Calculated properties

PBEsol (partly with r²SCAN force constants) + T-matrix and Boltzmann transport run on ZnInGaO4 in R3m, La-for-Ga substitution, ordered supercell, charge state 0, isotropic average (remark: the same calculation in r2SCAN missed its lab check; the real, disordered material conducts heat much less well) finished: phonon thermal conductivity at 300 K and a defect density of 1 × 10¹⁷ cm⁻³ = 23.2 W/m-K, lattice thermal conductivity at 300 K for a defect concentration of 1 × 10¹⁸ cm⁻³ = 23.1 W/m-K, κ_lat(300 K) at a defect concentration of 1×10¹⁹ cm⁻³ = 21.9 W/m-K, κ_latt(300 K) at a defect concentration of 1×10²⁰ cm⁻³ = 17.5 W/m-K, κ_lat(300 K) at a defect concentration of 1×10²¹ cm⁻³ = 10.2 W/m-K